{"formula": "In₇Ag₄Au", "sg": "Amm2, No. 38", "case": "neutral boron interstitial (Bᵢ), 24-atom host supercell", "xc": "TM", "density of states within about 0.4 eV of the Fermi level [states/eV per atom]": 0.353}
{"formula": "TiMo2Se6", "sg": "P3m1", "case": "neutral Mo vacancy (site 1 of 2), 36-atom cell", "xc": "HISS", "density of states within about 0.4 eV of the Fermi level [states/eV per atom]": 0.256}
{"formula": "bismuth oxytelluride", "sg": "I4/mmm, No. 139", "case": "hydrogen replacing oxygen (HO), with 10% hydrogen", "xc": "HSE06", "density of states within about 0.4 eV of the Fermi level [states/eV per atom]": 0.173}
{"formula": "Sc5MoN6", "sg": "C2/m", "case": "F substituting for N (site 2 of 2), 1 in 18", "xc": "HSE06", "remark": "doubtful: the cells may differ in a second way, such as a distortion that only some of them made, so their differences needn't come from the stated change", "density of states within about 0.4 eV of the Fermi level [states/eV per atom]": 0.185}
{"formula": "Y₈As₃Te₄Se", "sg": "R3̄m, No. 166", "case": "neutral arsenic vacancy (VAs), 32-atom host supercell", "xc": "r2SCAN+SOC", "density of states within about 0.4 eV of the Fermi level [states/eV per atom]": 0.424}
{"formula": "SnVNbTi", "sg": "F4̄3m, No. 216", "case": "neutral niobium on the vanadium site (Nb_V), 32-atom host supercell", "xc": "GGA-PBEsol", "remark": "doubtful: the moment doesn't fit the electron count, so bands are partly filled on this k-mesh", "density of states within about 0.4 eV of the Fermi level [states/eV per atom]": 0.788, "spin polarisation near the Fermi level [%]": -6.27, "net spin moment of the cell [μB]": 1.051, "largest spin moment on one atom [μB]": 0.690}
{"formula": "A15 V3Ir", "sg": "Pm-3n", "case": "Pb substituting for V, 1 in 24", "xc": "GGA-PBEsol", "density of states within about 0.4 eV of the Fermi level [states/eV per atom]": 0.834}
{"formula": "CoRuMo₂Ta₄", "sg": "R3̄m, No. 166", "case": "neutral tantalum vacancy (VTa) (next to 1 Co, 4 Mo and 3 Ru), 32-atom host supercell", "xc": "GGA-PBEsol", "density of states within about 0.4 eV of the Fermi level [states/eV per atom]": 0.637, "spin polarisation near the Fermi level [%]": 6.10, "net spin moment of the cell [μB]": 0.641, "largest spin moment on one atom [μB]": 0.321}